At the rev-vdW-DF2 level, MeCp-precovered Ru(0001) (1.9 ligands/nm²) with adsorbed COOH (1.59 nm² surface supercell) shows a d_min(O–Ru), adsorbate O to surface Ru of 2.22 Å, a d_min(C–Ru), adsorbate C to surface Ru of 2.01 Å, a d_max(O-C) within the adsorbate of 1.35 Å and a length of the O–H bond in the adsorbed state of 0.98 Å.